Computed values

OH-terminated amorphous SiO₂ (4.1 OH nm⁻²), reaction C2F3O2* + H2O → CF3COOH + OH* at a full inhibitor layer of CF3COOH (bound by CF3COOH + OH* → C2O2F3* + H2O; 3.4 per nm²), 1.45 nm² supercell, gas pressure 10 Pa; transition-state theory on optB88-vdW//r2SCAN+rVV10 (remark: r2SCAN+rVV10 missed its lab check on layers' densities and losses; an unconfirmed saddle; one patch of a glass that a learned potential made; the loss may only thin the layer; the slab has a lower form; with estimated vibrations); log10 of the net rate per site in s⁻¹ at 150 °C, ignoring competing reactions -0.3; log10 of the net rate per site in s⁻¹ at 250 °C, ignoring competing reactions 0.4; log10 of the net rate per site in s⁻¹ at 350 °C, ignoring competing reactions 0.9; log10 of the net rate per site in s⁻¹ at 450 °C, ignoring competing reactions 1.3
clean (100)-oriented TiN surface, reaction Mo(cht)(CO)3 → C10H7MoO3* + H* (by C-H scission, on the surface's metal atoms; Mo(cht)(CO)3 = tricarbonyl(cycloheptatriene)molybdenum) at a full inhibitor layer of acetylacetone (enol) (bound by Hacac → C5H7O2* + ½ H2; 3.4 per nm²), less one molecule per cell,, 1.78 nm² supercell, gas pressure 10 Pa; transition-state theory on r2SCAN+rVV10 (remark: not checked against measurements; a product has no bond to the surface, and might desorb; an unconfirmed saddle; assumes that the H is carried off; with estimated vibrations); log10 of the net rate per site in s⁻¹ at 150 °C, ignoring competing reactions -21.9; log10 of the net rate per site in s⁻¹ at 250 °C, ignoring competing reactions -18.3; log10 of the net rate per site in s⁻¹ at 350 °C, ignoring competing reactions -15.9
bare W(110) surface, reaction MoF6 → MoF5* + F* at a full inhibitor layer of aniline (bound by aniline → C6H6N* + ½ H2; 2.7 per nm²), less one molecule per cell,, cell footprint 1.48 nm²; rev-vdW-DF2//r2SCAN+rVV10 (remark: not checked against measurements; an unconfirmed saddle); E_TS relative to the separated reactants -3.92 eV; activation energy E_a referenced to the adsorbed state 0.10 eV; change in transition-state energy due to the inhibitor (inhibited − uninhibited, most favorable site on each) -1.31 eV
OH-terminated amorphous HfO₂ (6.7 OH nm⁻²), tetraisopropoxohafnium adsorbed on a full inhibitor layer of aniline (bound by aniline + OH* → C6H6N* + H2O; 4.2 per nm²), cell footprint 1.19 nm²; transition-state theory on ωB97M-V//r2SCAN+rVV10 (remark: not checked against measurements; crowded by its periodic images; one patch of a glass that a learned potential made; with estimated vibrations); Arrhenius activation energy E_a,des for desorption of the intact molecule, T = 250 °C 1.11 eV; log10 of the molecular desorption rate constant in s⁻¹ at 150 °C 6.6; log10 of the molecular desorption rate constant in s⁻¹ at 250 °C 9.2; log10 of the molecular desorption rate constant in s⁻¹ at 350 °C 10.9
bare Ru(0001) surface, H2O adsorbed on a full inhibitor layer of benzenethiol (bound by PhSH → C6H5S* + ½ H2; 1.9 per nm²), 1.57 nm² supercell, gas pressure 10 Pa; transition-state theory on optB88-vdW//r2SCAN+rVV10 (remark: r2SCAN+rVV10 missed its lab check on layers' densities and losses); lg θ_eq for molecular adsorption at 250 °C, with no reactions considered -7.2
bare Cu(111), reaction [C4H7O2]* + Ru(EtCp)2 → EtCp* + [C4H7O2]Ru(EtCp)* (Ru(EtCp)2 = bis(ethylcyclopentadienyl)ruthenium) at a full inhibitor layer of butanoic acid (bound by nPrCOOH → C4H7O2* + ½ H2; 6.1 per nm²), 1.48 nm² cell; optB88-vdW//r2SCAN+rVV10 (remark: not checked against measurements; a surface atom is drawn up, over an unknown barrier; from a constrained structure, not a true saddle); E_TS relative to the separated reactants 6.47 eV; activation energy E_a referenced to the adsorbed state 7.14 eV
a-Si₃N₄ with 4.3 NH₂/nm² and 4.3 NH/nm², tris(acetylacetonato)rhodium adsorbed, cell footprint 2.33 nm²; transition-state theory on optB88-vdW//r2SCAN+rVV10 (remark: not checked against measurements; one patch of a glass that a learned potential made; the slab has a lower form); Arrhenius activation energy E_a,des for desorption of the intact molecule, T = 250 °C 1.14 eV; log10 of the molecular desorption rate constant in s⁻¹ at 150 °C 5.8; log10 of the molecular desorption rate constant in s⁻¹ at 250 °C 8.4; log10 of the molecular desorption rate constant in s⁻¹ at 350 °C 10.1; log10 of the molecular desorption rate constant in s⁻¹ at 450 °C 11.4